First-principles data

Task: estimate the HSE06 result for MgLa2YO [P4/mmm, no. 123].
Answer: DOS near EF (about ±0.4 eV) 0.689 states/eV per atom

Q: What does LDA give for a free-standing 2D crystal of CrClBr2 [C2/m, no. 12] (1 layer)?
A: The magnetic moment is 0.75 Bohr magnetons per atom.

Q: What does r2SCAN give for Nb4ZnC2P [P-6m2, no. 187]?
A: The DOS near EF (about ±0.4 eV) is 0.316 states/eV per atom.

Q: What does AM05 give for a neutral gallium vacancy defect (Vac(Ga)) (site 3 of 4) in Ga4Al2N5P [Cm, no. 8] (36-atom cell)?
A: The maximum local spin moment is 0.326 Bohr magnetons.